DFT results

Within r2SCAN on r2SCAN+rVV10 geometries, a Si atom (in H2ISi; bonded to 2 H and I, and to Ge of the surface) of reacted SiH2I2 (split into H2ISi (on Ge and Si) and I (on Si)) on clean p(2×2)-reconstructed Si0.5Ge0.5(100) surface with asymmetric dimers (adsorbed at a surface density of 0.82 × 10¹⁴ per cm²) (remark: one random arrangement of the alloy; other products may be lower; less sure, as electrons probably drifted into a level that the hole pulls down) is found to have a Bader charge of Si (with the core hole, counting its charge) of 0.73 e and an adsorbate's gain of Bader electrons with the core hole (which overstates the charge transfer) of 0.75.

an adlayer of atomic O on Si-terminated C54-TiSi2(111) (1.36 nm² cell) was studied in r2SCAN+rVV10//rev-vdW-DF2 (remark: not checked against measurements; the surface itself rearranges; may be far too high, as forms that rebuild the surface were set aside), where its mean formation energy per adsorbate (17.6 per nm², against O2(g)) equals -4.06 eV.

substitutional B on the Ta site in amorphous Ta2N (average over sites) was studied in PBEsol on r2SCAN geometries (remark: not checked against measurements; a learned potential made the glass), where its substitution energy (against bulk B and bulk Ta) equals 1.31 eV.

Within HSE06 on r2SCAN geometries, an O atom (bonded to 1 In and 3 Zn; 3.68 Å from the defect) at interstitial H (charge -1; as H on metal; nearest metals Zn at 1.7 Å, Zn at 1.7 Å, Zn at 2.6 Å, In at 3.0 Å and Zn at 3.1 Å) in amorphous indium-zinc oxide (1:3 In:Zn) (remark: such values missed their lab check; a learned potential made the glass; usually not the lowest form at this charge; includes a lasting rearrangement of the glass) is found to have a quadrupole coupling C_Q of ¹⁷O of 2.84 MHz.

Within PBEsol ΔSCF on r2SCAN+rVV10 geometries, an O atom (in O4Ru; bonded to Ru, and to 2 Si of the surface; O-Ru 2.17 Å, O-surface Si 1.67 to 1.68 Å; one of 2 alike) of reacted RuO4 (split into Ru (on Si) and 4 × O (on Si)) on Cl-terminated Si(100)-(2×1) (one Cl per dimer atom) (adsorbed at a surface density of 0.85 × 10¹⁴ per cm²) (remark: its lab check passed, but had no case like this; other products may be lower) is found to have a core-level O 1s binding energy (from the vacuum level of the adsorbate-free surface, calibrated to one measured line) of 537.85 eV.

gaseous ZrCp(NMe2)2 (name: (cyclopentadienyl)bis(dimethylamido)zirconium) was studied in binary-encounter-Bethe (BEB) theory on Hartree-Fock orbitals with an ωB97M-V threshold (remark: not checked against measurements; Hartree-Fock's electronic state may differ from DFT's), where its electron-impact ionization rate coefficient (Maxwellian electrons, kT = 2 eV) equals 2.5e-15 m³/s, its electron-impact ionization rate coefficient (Maxwellian electrons, kT = 3 eV) equals 1.2e-14 m³/s, its electron-impact ionization rate coefficient (Maxwellian electrons, kT = 5 eV) equals 5.4e-14 m³/s and its electron-impact ionization rate coefficient (Maxwellian electrons, kT = 10 eV) equals 2.4e-13 m³/s.

Cu on Ti's site in tetragonal SrTiO3 [I4/mcm] (charge -2, spin 1/2, about C1 symmetry, nucleus: Cu with 6 O at 1.98 to 2.11 Å, part of the defect and with the most spin) was studied in HSE06 (remark: transition-metal guests' couplings missed their lab check; some of the distortion may be the host's own; the orbital term is left out, and may be large), where its axial ⁶³Cu hyperfine coupling b (A∥ = a + 2b) equals 298 MHz.

Co-terminated B20 CoSi(111) with a flat, clean surface (cut with its top layer 0.71 Å above the next (Si) layer, primitive surface cell) was studied in r2SCAN + Boltzmann transport (remark: this method missed its lab check on pure metals; leaves out conduction by topological surface states; a lower electronic state was found but not used), where its diffuseness 1 - p of electron scattering (share of drift momentum lost, 0 if specular) equals 0.441, its added resistivity times thickness per surface of a thick film equals 99.31 μΩ cm nm, its diffuseness 1 - p of electron scattering (share of drift momentum lost, 0 if specular) (before relaxation) equals 0.460 and its added resistivity times thickness per surface of a thick film (if it were fully diffuse) equals 225.39 μΩ cm nm.

Mg and Ti co-doped wurtzite GaN (25% and 25% of cation sites, respectively) (stress-free, single Ga24Mg12Ti12N48 special quasirandom structure, lowest-barrier path found without constraints for polarization reversal in 48 formula units) was studied in r2SCAN (remark: not checked against measurements), where its switching barrier equals 79.2 meV per formula unit.

Within LAK + Landauer transport, N in the Σ11 (332) symmetric grain boundary with a [1-10] tilt axis in bcc Mo (interstitial, 4.3 solute atoms/nm²) (remark: the same calculation in r2SCAN missed its lab check on pure metals' clean boundaries; may not be converged) is found to have a specific resistance added to the clean boundary's of 0.172 fΩ m², a specific resistance of 1.13 fΩ m², a mean electron reflection probability of 56.6 % and a Landauer conductance per area of 0.5013 ×10¹⁵ S/m².

An O atom (bonded to 3 Ga; 2.55 Å from the defect) at interstitial H (charge +1; as a hydroxyl; nearest metals Ga at 2.4 Å, Ga at 2.6 Å, Ga at 2.6 Å, Ga at 3.1 Å and Ga at 3.4 Å) in amorphous Ga2O3 (a-Ga2O3) was studied in LAK on r2SCAN geometries (remark: such values missed their lab check; a learned potential made the glass; includes a lasting rearrangement of the glass), where its quadrupole coupling C_Q of ¹⁷O equals 4.71 MHz.

Within ωB97M-V//ωB97X-D3(BJ), gaseous CoOBr (name: bromooxocobalt) (remark: not checked against measurements; the double hybrid and the other functionals disagree; spin-contaminated) is found to have a vertical ionization energy of 10.50 eV.